compound, space group, case, method, result, experiment
elemental selenium (Se), "P3221, #154", -, RS-DDH, calculated direct band gap 2.401 eV, "Se (β, P21/c): band gap 1.74 eV"
inverse perovskite Ca3SnO, -, (110)-plane biaxial strain: +0.75%, PBEsol, calculated E_gap 0.00 eV, -
MgInAlO4, "Imma, #74", -, PET-MAD-S 1.6 (machine-learned potential), bulk modulus B0 162 GPa, -
Zr6AgIn, "Pm-3, #200", -, vdW-DF-cx, mean atomic volume 21.2 Å³ per atom, -